First-principles data

Calculations on KBiHfTiO6 (F-43m) with MACE-MPA-0 (machine-learned potential) yield a formation enthalpy of -2.59 eV atom⁻¹.
With rVV10, we obtain for PtFe₇ (Pmmm) a formation enthalpy of 0.00 eV atom⁻¹.
Calculations on Cr₃Ti₂Sc (P4/mmm) with DFT (r2SCAN) (remark: not the ground state; doubtful: it includes the strain energy of another functional's geometry) yield a formation enthalpy of 0.19 eV atom⁻¹.
With SCAN+rVV10, we obtain for ordered Mg₀.₅Zn₁.₅PbTe₃ (Pmm2) (remark: doubtful: it includes the strain energy of another functional's geometry) a formation enthalpy of -0.36 eV atom⁻¹.
With DFT (r2SCAN), we obtain for Ni₂Co₂Fe₃Mn (Amm2) (remark: doubtful: it includes the strain energy of another functional's geometry) a formation enthalpy of 0.04 eV atom⁻¹.
With PET-MAD-S 1.6+D3(BJ) (machine-learned potential), we obtain for GeH₃BrClF (Pnma) a formation enthalpy of -0.44 eV atom⁻¹.
Calculations on VTaB₄ (Pmma) with AM05 (remark: doubtful: it includes the strain energy of another functional's geometry) yield a formation enthalpy of -0.74 eV atom⁻¹.
With AM05, we obtain for Ca3Al2In4 (C2/m) (remark: doubtful: it includes the strain energy of another functional's geometry) a formation enthalpy of -0.37 eV atom⁻¹.
With rev-vdW-DF2, we obtain for ordered Mg₀.₅Cd₀.₅SnO₂ (Pmm2) a formation enthalpy of -1.54 eV atom⁻¹.
Calculations on Cd₃Mg₃Se₂Te₄ (P3m1) with DFT (PBEsol) yield a formation enthalpy of -0.70 eV atom⁻¹.
With PBEsol+D3(BJ), we obtain for BaSiN2 (I-42d) a formation enthalpy of -1.54 eV atom⁻¹.
With MACE-MPA-0+D3(BJ) (machine-learned potential), we obtain for Ga2TeS (P-3m1) a formation enthalpy of -0.47 eV atom⁻¹.
With DFT (PBEsol), we obtain for ordered ZnSnAs₀.₅PSb₀.₅ (P1) a formation enthalpy of -0.11 eV atom⁻¹.
With WC, we obtain for FeCo2Pd (P4/mmm) (remark: doubtful: it includes the strain energy of another functional's geometry) a formation enthalpy of 0.04 eV atom⁻¹.
Calculations on Y2S2Te (Immm) with rSCAN (remark: doubtful: it includes the strain energy of another functional's geometry) yield a formation enthalpy of -2.19 eV atom⁻¹.
With PET-OMat-S (machine-learned potential), we obtain for BiSnAu₂ (P-6m2) (P-6m2 ordering, 50% unlike pairs) a formation enthalpy of -0.11 eV atom⁻¹.
With DFT (r2SCAN), we obtain for Zr2WGe2 (P4/mbm) a formation enthalpy of -0.65 eV atom⁻¹.
Calculations on Cs2Au2SeS5 (C2) with BLYP yield a formation enthalpy of -0.63 eV atom⁻¹.
With optB86b-vdW, we obtain for MgZnSe2 (I-42d) a formation enthalpy of -0.97 eV atom⁻¹.
With DFT (LDA), we obtain for AlSBr (R3m) (remark: doubtful: it includes the strain energy of another functional's geometry) a formation enthalpy of -1.26 eV atom⁻¹.
Calculations on MnB₂ (manganese diboride) (Pmmn) with PET-OMat-S (machine-learned potential) yield a formation enthalpy of -0.36 eV atom⁻¹. In the lab, MnB2 (P6/mmm) shows a formation enthalpy of -94.2 kJ/mol (298 K).
Calculations on ScB₃N₄ (Amm2) with MS2 (remark: doubtful: it includes the strain energy of another functional's geometry) yield a formation enthalpy of -0.77 eV atom⁻¹.
With hybrid DFT (HSE06), we obtain for ScCsS₂ (P6₃/mmc) a formation enthalpy of -1.90 eV atom⁻¹.
With hybrid DFT (HSE06), we obtain for Sn₂InNi₂ (P3m1) (remark: doubtful: it includes the strain energy of another functional's geometry) a formation enthalpy of -0.17 eV atom⁻¹.